[RPBE on rev-vdW-DF2 geometries] one Na atom on free-standing monolayer 1H-NbS2 with one S vacancy in the upper face (remark: the same calculation in r2SCAN+rVV10 missed its lab check): energy relative to the free atom (at the transition state for passing through) = 1.75 eV, energy relative to an adatom on the pristine sheet (at the transition state for passing through) = 4.61 eV
[HSE06+rVV10 on r²SCAN+rVV10 geometries] one tungsten atom on an unsupported 1T-phase HfSe₂ monolayer with one selenium vacancy on the upper side (remark: the same calculation in r2SCAN+rVV10 missed its lab check; may not be converged): energy relative to the free atom (at the transition state for passing through) = -2.69 eV, energy relative to an adatom on the pristine sheet (at the transition state for passing through) = 1.36 eV
[HSE06+rVV10 on r²SCAN+rVV10 geometries] one Cr atom on a free-standing pristine MoTe₂ monolayer with the trigonal prismatic 1H structure (remark: the same calculation in r2SCAN+rVV10 missed its lab check; the top is a crossing of two electronic states): energy relative to the free atom (at the transition state for passing through) = 0.29 eV
[HSE06+rVV10 on r²SCAN+rVV10 geometries] one manganese atom on an unsupported 1T-phase TiS₂ monolayer with one sulfur vacancy on the upper side (remark: the same calculation in r2SCAN+rVV10 missed its lab check): energy relative to the free atom (at the transition state for passing through) = -0.88 eV, energy relative to an adatom on the pristine sheet (at the transition state for passing through) = 2.05 eV